DFT results

- Li₄TiSiO₆ (space group Cm), temperature: 300, mass of: Si, mass: 72.6: Boltzmann equation in r2SCAN, with Si's mass set to 72.6 share of the lattice thermal conductivity that is tunnelling between modes at 300 K by the Boltzmann equation in r2SCAN, with one element's mass changed 4 %, share of the heat-carrying phonons' scattering that is by four-phonon collisions at 300 K by the Boltzmann equation in r2SCAN, with one element's mass changed 7 %, free path beyond which half of the heat is carried at 300 K by the Boltzmann equation in r2SCAN, with one element's mass changed 35.6 nm
- CsAgCdSe₂ (space group P2₁/c), temperature: 300, mass of: Se, mass: 127.6: Boltzmann equation in r2SCAN+rVV10, with Se's mass set to 127.6 share of the lattice thermal conductivity that is tunnelling between modes at 300 K by the Boltzmann equation in r2SCAN, with one element's mass changed 31 %, share of the heat-carrying phonons' scattering that is by four-phonon collisions at 300 K by the Boltzmann equation in r2SCAN, with one element's mass changed 14 %, free path beyond which half of the heat is carried at 300 K by the Boltzmann equation in r2SCAN, with one element's mass changed 19.3 nm, lattice thermal conductivity along a at 300 K by the Boltzmann equation in r2SCAN, with one element's mass changed 0.57 W/(m K), lattice thermal conductivity along b at 300 K by the Boltzmann equation in r2SCAN, with one element's mass changed 0.52 W/(m K), lattice thermal conductivity along c at 300 K by the Boltzmann equation in r2SCAN, with one element's mass changed 0.48 W/(m K)
- Mg₂VN₃ (space group Cmc2₁), temperature: 300, grain: 20, mass of: Mg, mass: 65.4: Boltzmann equation in r2SCAN, with Mg's mass set to 65.4 share of the lattice thermal conductivity that is tunnelling between modes at 300 K by the Boltzmann equation in r2SCAN, with one element's mass changed 1 %, share of the heat-carrying phonons' scattering that is by four-phonon collisions at 300 K by the Boltzmann equation in r2SCAN, with one element's mass changed 4 %, free path beyond which half of the heat is carried at 300 K by the Boltzmann equation in r2SCAN, with one element's mass changed 125.3 nm, lattice thermal conductivity along a at 300 K by the Boltzmann equation in r2SCAN, with one element's mass changed 19.48 W/(m K), lattice thermal conductivity along b at 300 K by the Boltzmann equation in r2SCAN, with one element's mass changed 22.12 W/(m K), lattice thermal conductivity along c at 300 K by the Boltzmann equation in r2SCAN, with one element's mass changed 21.82 W/(m K)
- Ra₂WO₅ (space group Pna2₁), temperature: 300, mass of: W, mass: 96.0: Boltzmann equation in r2SCAN, with W's mass set to 96 share of the lattice thermal conductivity that is tunnelling between modes at 300 K by the Boltzmann equation in r2SCAN, with one element's mass changed 24 %, share of the heat-carrying phonons' scattering that is by four-phonon collisions at 300 K by the Boltzmann equation in r2SCAN, with one element's mass changed 7 %, free path beyond which half of the heat is carried at 300 K by the Boltzmann equation in r2SCAN, with one element's mass changed 10.8 nm
- Zn2SnGeN4 (space group Pmn21), temperature: 300, mass of: Ge, mass: 118.7: Boltzmann equation in r2SCAN, with Ge's mass set to 118.7 share of the lattice thermal conductivity that is tunnelling between modes at 300 K by the Boltzmann equation in r2SCAN, with one element's mass changed 0.0 %, share of the heat-carrying phonons' scattering that is by four-phonon collisions at 300 K by the Boltzmann equation in r2SCAN, with one element's mass changed 4 %, free path beyond which half of the heat is carried at 300 K by the Boltzmann equation in r2SCAN, with one element's mass changed 336.8 nm
- PtO2 (space group Pnnm), temperature: 300, grain: 20, mass of: Pt, mass: 73.0: Boltzmann equation in r2SCAN, with Pt's mass set to 73 share of the lattice thermal conductivity that is tunnelling between modes at 300 K by the Boltzmann equation in r2SCAN, with one element's mass changed 0.0 %, share of the heat-carrying phonons' scattering that is by four-phonon collisions at 300 K by the Boltzmann equation in r2SCAN, with one element's mass changed 3 %, free path beyond which half of the heat is carried at 300 K by the Boltzmann equation in r2SCAN, with one element's mass changed 153.5 nm, mean lattice thermal conductivity in grains of 20 nm at 300 K by the Boltzmann equation in r2SCAN, with one element's mass changed 16.78 W/(m K)
- Dy4O3Cl6 (space group P-31m), temperature: 300, mass of: Cl, mass: 4.0: Boltzmann equation in r2SCAN+rVV10, with Cl's mass set to 4 share of the lattice thermal conductivity that is tunnelling between modes at 300 K by the Boltzmann equation in r2SCAN, with one element's mass changed 6 %, share of the heat-carrying phonons' scattering that is by four-phonon collisions at 300 K by the Boltzmann equation in r2SCAN, with one element's mass changed 7 %, free path beyond which half of the heat is carried at 300 K by the Boltzmann equation in r2SCAN, with one element's mass changed 55.0 nm
- β-osmium tetraphosphide (space group P1̄), temperature: 300, mass of: P, mass: 4.0: Boltzmann equation in r2SCAN, with P's mass set to 4 share of the lattice thermal conductivity that is tunnelling between modes at 300 K by the Boltzmann equation in r2SCAN, with one element's mass changed 0.0 %, share of the heat-carrying phonons' scattering that is by four-phonon collisions at 300 K by the Boltzmann equation in r2SCAN, with one element's mass changed 1 %, free path beyond which half of the heat is carried at 300 K by the Boltzmann equation in r2SCAN, with one element's mass changed 961.7 nm
- ordered Ba₀.₅Ca₀.₅Nb₂O₄ (space group P2₁/m), temperature: 300, mass of: Ba, mass: 40.1: Boltzmann equation in r2SCAN, with Ba's mass set to 40.1 share of the lattice thermal conductivity that is tunnelling between modes at 300 K by the Boltzmann equation in r2SCAN, with one element's mass changed 2 %, share of the heat-carrying phonons' scattering that is by four-phonon collisions at 300 K by the Boltzmann equation in r2SCAN, with one element's mass changed 3 %, free path beyond which half of the heat is carried at 300 K by the Boltzmann equation in r2SCAN, with one element's mass changed 68.3 nm, lattice thermal conductivity along a at 300 K by the Boltzmann equation in r2SCAN, with one element's mass changed 30.46 W/(m K), lattice thermal conductivity along b at 300 K by the Boltzmann equation in r2SCAN, with one element's mass changed 27.77 W/(m K), lattice thermal conductivity along c at 300 K by the Boltzmann equation in r2SCAN, with one element's mass changed 8.96 W/(m K)
- La₃AgSiSe₇ (space group P6₃), temperature: 300, mass of: Ag, mass: 63.5: Boltzmann equation in r2SCAN+rVV10, with Ag's mass set to 63.5 share of the lattice thermal conductivity that is tunnelling between modes at 300 K by the Boltzmann equation in r2SCAN, with one element's mass changed 11 %, share of the heat-carrying phonons' scattering that is by four-phonon collisions at 300 K by the Boltzmann equation in r2SCAN, with one element's mass changed 6 %, free path beyond which half of the heat is carried at 300 K by the Boltzmann equation in r2SCAN, with one element's mass changed 28.7 nm
- ZrSnSe2S2 (space group P-3m1), temperature: 300, mass of: Zr, mass: 118.7: Boltzmann equation in r2SCAN+rVV10, with Zr's mass set to 118.7 share of the lattice thermal conductivity that is tunnelling between modes at 300 K by the Boltzmann equation in r2SCAN, with one element's mass changed 1 %, share of the heat-carrying phonons' scattering that is by four-phonon collisions at 300 K by the Boltzmann equation in r2SCAN, with one element's mass changed 5 %, free path beyond which half of the heat is carried at 300 K by the Boltzmann equation in r2SCAN, with one element's mass changed 57.9 nm
- BaTe2O5 (space group P2/c), temperature: 300, mass of: Ba, mass: 226.0: Boltzmann equation in r2SCAN, with Ba's mass set to 226 share of the lattice thermal conductivity that is tunnelling between modes at 300 K by the Boltzmann equation in r2SCAN, with one element's mass changed 14 %, share of the heat-carrying phonons' scattering that is by four-phonon collisions at 300 K by the Boltzmann equation in r2SCAN, with one element's mass changed 10 %, free path beyond which half of the heat is carried at 300 K by the Boltzmann equation in r2SCAN, with one element's mass changed 12.1 nm
- dicalcium germanide (Ca₂Ge) (space group Fm3̄m), temperature: 300, mass of: Ge, mass: 28.1: Boltzmann equation in r2SCAN, with Ge's mass set to 28.1 share of the lattice thermal conductivity that is tunnelling between modes at 300 K by the Boltzmann equation in r2SCAN, with one element's mass changed 2 %, share of the heat-carrying phonons' scattering that is by four-phonon collisions at 300 K by the Boltzmann equation in r2SCAN, with one element's mass changed 6 %, free path beyond which half of the heat is carried at 300 K by the Boltzmann equation in r2SCAN, with one element's mass changed 36.3 nm
- potassium metagallate (KGaO₂) (space group Pna2₁), temperature: 300, mass of: K, mass: 85.5: Boltzmann equation in r2SCAN, with K's mass set to 85.5 share of the lattice thermal conductivity that is tunnelling between modes at 300 K by the Boltzmann equation in r2SCAN, with one element's mass changed 28 %, share of the heat-carrying phonons' scattering that is by four-phonon collisions at 300 K by the Boltzmann equation in r2SCAN, with one element's mass changed 21 %, free path beyond which half of the heat is carried at 300 K by the Boltzmann equation in r2SCAN, with one element's mass changed 11.0 nm
- GaZrS3 (space group P3m1), temperature: 300, mass of: Ga, mass: 116.6: Boltzmann equation in r2SCAN+rVV10, with Ga's mass set to 116.6 share of the lattice thermal conductivity that is tunnelling between modes at 300 K by the Boltzmann equation in r2SCAN, with one element's mass changed 1 %, share of the heat-carrying phonons' scattering that is by four-phonon collisions at 300 K by the Boltzmann equation in r2SCAN, with one element's mass changed 9 %, free path beyond which half of the heat is carried at 300 K by the Boltzmann equation in r2SCAN, with one element's mass changed 65.2 nm
- ErOBr (space group R-3m), temperature: 300, mass of: Br, mass: 35.5: Boltzmann equation in r2SCAN+rVV10, with Br's mass set to 35.5 share of the lattice thermal conductivity that is tunnelling between modes at 300 K by the Boltzmann equation in r2SCAN, with one element's mass changed 0.0 %, share of the heat-carrying phonons' scattering that is by four-phonon collisions at 300 K by the Boltzmann equation in r2SCAN, with one element's mass changed 4 %, free path beyond which half of the heat is carried at 300 K by the Boltzmann equation in r2SCAN, with one element's mass changed 48.9 nm
- PrSmO₂Te (space group P4/nmm), temperature: 300, mass of: Te, mass: 209.0: Boltzmann equation in r2SCAN, with Te's mass set to 209 share of the lattice thermal conductivity that is tunnelling between modes at 300 K by the Boltzmann equation in r2SCAN, with one element's mass changed 2 %, share of the heat-carrying phonons' scattering that is by four-phonon collisions at 300 K by the Boltzmann equation in r2SCAN, with one element's mass changed 9 %, free path beyond which half of the heat is carried at 300 K by the Boltzmann equation in r2SCAN, with one element's mass changed 9.0 nm